First-principles data

When the vacancy–sulfur complex (V_Si–S_O) in alpha-quartz SiO2 (space group No. 154) (charge 0, atom: O with 1 S at 1.62 Å and 1 Si at 1.69 Å, 1.5 Å from the defect) is calculated with PBEsol ΔSCF on r2SCAN geometries (remark: such values missed their lab check), the O 1s core-electron binding energy shift (ΔCEBE) relative to the pristine lattice is 0.87 eV.
We ran r2SCAN+rVV10//rev-vdW-DF2 on the reaction SiFI* → SiF* + I* on Si-terminated MnP-type RhSi(011) (axes b < a < c) (remark: not checked against measurements) and found that its energy of reaction with all species adsorbed separately is 0.13 eV.
We ran a collision-limit estimate on r2SCAN-D4//PBE0-D3(BJ) on the gas-phase reaction S(OtBu)2 → S(OtBu) + OtBu (remark: not checked against measurements) and found that its log10(k∞,max/s⁻¹) at 200 °C is -7.1, its log10(k∞,max/s⁻¹) at 300 °C is -2.2 and its log10(k∞,max/s⁻¹) at 400 °C is 1.2.
When an In atom (bonded to 4 O and 1 H; to 5 O without the defect; 1.89 Å from the defect) at interstitial H (charge -1; as H on metal; nearest metals Zn at 1.8 Å, In at 1.9 Å, Ga at 2.9 Å, Zn at 3.1 Å and In at 3.1 Å) in amorphous In-Ga-Zn-O (In:Ga:Zn = 3:2:1) is calculated with LAK on r2SCAN geometries (remark: such values missed their lab check, which had only other elements; a learned potential made the glass; usually not the lowest form at this charge), the ¹¹⁵In quadrupolar coupling constant C_Q is 250 MHz.
When an O atom (bonded to 3 In; 3.08 Å from the defect) at interstitial H (charge +1; as a hydroxyl; nearest metals Zn at 2.3 Å, In at 2.6 Å, In at 2.6 Å, Zn at 2.6 Å and In at 3.0 Å) in amorphous In-Ga-Zn oxide (In:Ga:Zn = 4:2:3) is calculated with r2SCAN (remark: such values missed their lab check; a learned potential made the glass; the structure isn't a minimum in HSE06; includes a lasting rearrangement of the glass), the ¹⁷O quadrupole coupling constant (C_Q) is 4.63 MHz and the η (EFG) is 0.33.
When Si migration by the vacancy mechanism in Nb (space group Im-3m) (path: the lowest for long-range travel, on Nb's site, paired with a vacancy of Nb) is calculated with RPBE (remark: an unconfirmed saddle; the same calculation in PBEsol missed its lab check), the pressure derivative of the migration barrier, dE_m/dP is 2.7 Å³, the rate of change of the diffusion barrier with equibiaxial tensile strain in the (110) plane, lowest value over orientations is -22 meV/%, the maximum ∂E_m/∂ε_biax over orientations, (110) plane, tensile strain positive is -7 meV/% and the strain derivative of the migration barrier for uniaxial stress along [100] (tensile strain positive) is -8 meV/%.
When Rh4 cluster adsorbed on clean TiC(100) (no reaction with the surface) is calculated with RPBE (remark: the same calculation in r2SCAN+rVV10 missed its lab check; rests on an intact structure that is metastable against reacting with the surface), the energy of the heaped or upright form less the flat-lying form is 1.18 eV.
When an interstitial N2 molecule in amorphous In-Ga-Zn oxide (In:Ga:Zn = 3:1:2) (at a site beside a void where it rests at charge 0 as an N2 molecule, with N bonded to Zn at 2.48 Å, and N bonded to no metal, Fermi level at the conduction band minimum, against N2 gas) is calculated with r2SCAN (remark: a learned potential made the glass; not checked against measurements; without dispersion; one site in one model; includes a lasting rearrangement of the glass), the formation energy of the defect in the 0 charge state is 1.69 eV.
When gaseous TiCpH2⁻ (triplet, anion of: (cyclopentadienyl)dihydridotitanium) is calculated with PBE0-D3(BJ)//ωB97X-D3(BJ) (remark: the singlet is spin-contaminated, so the true gap is probably about twice this), the singlet energy relative to the triplet (without ZPE) is 0.30 eV.
When ruthenium at the hafnium position in baddeleyite-type HfO2 (charge +1, spin 3/2, about C1 symmetry, nucleus: O with 3 Hf at 2.06 to 2.12 Å, 2.76 Å from the atom with the most spin) is calculated with PBEsol on HSE06 geometries, the ¹⁷O A_iso is -2.73 MHz, the anisotropic part b of the ¹⁷O hyperfine interaction (A∥ = a_iso + 2b) is -2.20 MHz, the C_Q(¹⁷O) is 1.45 MHz and the integrated spin magnetization in the atom's Voronoi volume is 0.041 electrons.
When the reaction SiMe3(NMe2) → SiMe3* + NMe2* (SiMe3(NMe2) = (dimethylamino)trimethylsilane) on Ru(10-10) (clean surface) (0.92 nm² supercell) is calculated with r2SCAN+rVV10 (remark: this method missed its lab check on barriers; r2SCAN+rVV10's magnetism here may be an artefact), the E_a from the adsorbed state is 1.10 eV and the E_TS − E(separated reactants) is -0.77 eV.
We ran LDA on layered hexagonal (held flat) AlN with Mg on 4.17% of the cation sites and V on 2.08% of the cation sites (stress-free, one quasi-random Al45Mg2VN48 cell) (remark: not checked against measurements) and found that its energy relative to the wurtzite-type (B4) structure is 148.3 meV per formula unit.